HSE06 predicts that the tetragonal Cd2SnSiP4 (100) surface in I-4 (t_film = 5.8 Å) has an electron affinity of 3.61 eV.
HSE06 predicts that the tetragonal BaAl2Te4 (100) surface in P4/nbm (t_film = 16.9 Å) has an electron affinity of 3.46 eV.
AM05 gives the tetragonal Cd3SnSe4 (100) surface in I-42m (t_film = 15.6 Å) an electron affinity of 4.87 eV.
HISS predicts that substitutional selenium on the iodine site in a sheet of CaI2 (1 of 24 replaced) (remark: doubtful) has an electron affinity of 5.39 eV.